DFT results

a-HfO2 slab with 6.7 surface OH per nm², reaction [C4H9N]H* + Hf(NMe2)4 → [C4H9N]Hf(NMe2)3* + HNMe2 (Hf(NMe2)4 = tetrakis(dimethylamido)hafnium) at a full inhibitor layer of butylamine (bound by BuNH2 + OH* → C4H10N* + H2O; 4.2 per nm²), simulation cell cross-section 1.19 nm²
functional: r2SCAN+rVV10
remark: one patch of a glass that a learned potential made
smaller reactive H-N separation at the transition state: 1.29 angstrom
larger reactive H-N separation at the transition state: 1.40 angstrom
smaller reactive Hf-N separation at the transition state: 2.25 angstrom
larger reactive Hf-N separation at the transition state: 2.59 angstrom